Computed values

- the gas-phase dissociation SiH(OH)2 → SiH(OH) + OH: B2GP-PLYP-D3(BJ)//ωB97X-D3(BJ) (remark: not checked against measurements) bond dissociation energy at 0 K 3.98 eV
- gaseous SrBr2, name: strontium dibromide: ωB97M-V without VV10//ωB97X-D3(BJ) (remark: not checked against measurements) mean static electronic polarizability 11.7 Å³
- gaseous AlMe(OiPr), name: isopropoxo(methyl)aluminium: binary-encounter-Bethe (BEB) theory on Hartree-Fock orbitals with an ωB97M-V threshold (remark: not checked against measurements) total electron-impact ionization cross section at 50 eV 14.7 Å², total electron-impact ionization cross section at 70 eV 15.5 Å², total electron-impact ionization cross section at 100 eV 15.0 Å², total electron-impact ionization cross section at 200 eV 11.9 Å², total electron-impact ionization cross section at 500 eV 6.92 Å², total electron-impact ionization cross section at 1000 eV 4.18 Å²
- reaction of Mo(C₆H₆)₂ gas with 6 CH₃CH₂OH gas to form solid molybdenum, 6 CH₃CHO(g) and 6 C₂H₄(g): ωB97M-V with measured sublimation enthalpies (remark: this method missed its lab check) reaction enthalpy at 298 K 3.83 eV
- oxygen vacancy near the a-Al₂O₃/β-Ga₂O₃(2̄01) interface, 6.0 Å into the β-Ga2O3 from interface 2, at a site bonded to 4 Ga: HSE06 (remark: one site in one model; this method missed its lab check) transition level above valence band of β-Ga2O3 (+2/0) 3.44 eV, transition level below conduction band of β-Ga2O3 (+2/0) 0.75 eV, transition level above valence band of amorphous Al2O3 (+2/0) 2.75 eV, transition level below conduction band of amorphous Al2O3 (+2/0) 2.69 eV
- isolated system of one neutral beryllium atom and one neutral mercury atom, lowest state found, impact parameter b = 0, vs. Ecm: scalar-relativistic LDA (remark: not checked against measurements) distance of closest approach (at 1 eV) 1.852 Å, distance of closest approach (at 3 eV) 1.649 Å, distance of closest approach (at 10 eV) 1.371 Å, distance of closest approach (at 30 eV) 1.102 Å, distance of closest approach (at 100 eV) 0.831 Å, distance of closest approach (at 300 eV) 0.605 Å
- baddeleyite-type (P21/c) Hf₀.₅Zr₀.₅O₂ with 3.12% of O sites left empty and no charge compensation of the vacancies, epitaxially strained to the (001) plane of the polar phase at 0% biaxial strain, in its own lowest-energy orientation, single Hf₁₆Zr₁₆O₆₂ SQS: HSE06 on r2SCAN+rVV10 geometries (remark: not checked against measurements) calculated band gap (counting any defect levels) 1.75 eV
- SiO₂ on the (0001) and (000-1) surfaces of 4H-SiC, C atom (bonded to 1 H at 1.08 Å and 3 Si at 1.86 to 1.88 Å; bonded to the added H; 3.9 Å into the 4H-SiC from the interface at the Si face (0001) of 4H-SiC) (the lower in binding energy of 2 such) at a Si vacancy with added 4 H (charge 0; 3.2 Å into the 4H-SiC from the interface at the Si face (0001) of 4H-SiC) in a stack: r2SCAN ΔSCF on HSE06 geometries (remark: atoms' shifts narrowly missed their lab check; one small model of the interface) core-level C 1s binding-energy shift (relative to the mean line inside the 4H-SiC without the defect) 0.07 eV